Simulation summary

CPb2Tb4 (space group I4/mmm, No. 139) by r2SCAN -> crystallographic density Dx 9.40 g/cm^3, energy relative to the most stable decomposition products -13 meV/atom, D(EF) 0.08 per eV per atom
Al2Cu5Pt (space group P-4m2, No. 115) by r2SCAN -> modulus of rigidity 51 GPa, Young's modulus 138 GPa
Cs3Hg4 (space group C2/m, No. 12) by r2SCAN+rVV10 -> magnetization M 0.00 μB/atom
Pd15ThY4(115) surface (space group P4/mmm, No. 123) by r2SCAN -> specific surface energy 1.50 J/m^2
Mg3Nb6O11 (space group P-3m1, No. 164) by r2SCAN -> modulus of rigidity 95 GPa, Young's modulus 246 GPa
CrF48Hf8Zn7 (space group C2/m, No. 12) by PBE0 -> calculated band gap 4.49 eV
Al5Fe6Ga (space group Cmmm, No. 65), transition: Néel by r2SCAN -> ΔE (magnetically ordered → spin-disordered) 209 meV per spin, proportion of spin magnitude preserved under magnetic disorder 97 %, pressure change on spin disordering 0.8 GPa
Cu2In2MgS5 (space group C222_1, No. 20) by HSE06 -> calculated smallest direct band-gap energy Eg,dir 1.58 eV, bandgap calculated with spin–orbit coupling (SOC) 1.57 eV
CaNb2O8Th (space group C2, No. 5) by r2SCAN -> particle elongation (Gibbs–Wulff construction) 1.047, flatness of the minimum-surface-energy crystal shape 1.08, equilibrium morphology sphericity 0.94
ErIrGa (space group Pnma), (101) surface by r2SCAN (remark: perhaps lowered by a distortion) -> specific surface energy 1.46 J/m^2
Ni4O8Sr (space group P-1, No. 2) by r2SCAN+U -> heat of formation -1.26 eV/atom
CaMn2F6 (space group P-31m) by r2SCAN (remark: the magnetic order is undecided) -> magnetization M 1.11 μB/atom
alpha-manganese orthogermanate by r2SCAN+U -> min ω_opt(Γ) 42 cm⁻¹
ScZrN2 (space group P63/mmc) by r2SCAN -> heat of formation -2.04 eV/atom
Ag7Al3(11-2) surface (space group C2/m, No. 12) by r2SCAN -> specific surface energy 0.92 J/m^2
Ca26F54Mn (space group Fm-3m, No. 225) by r2SCAN -> crystallographic density Dx 3.27 g/cm^3, energy relative to the most stable decomposition products 3 meV/atom, atomisation energy per atom 5.47 eV/atom